First-principles data

| Formula | Symmetry | Theory | Electron mass parallel to the b-axis [m₀] |
|---|---|---|---|
| K2InPuCl8 | P2/m | r²SCAN+rVV10 | 28 |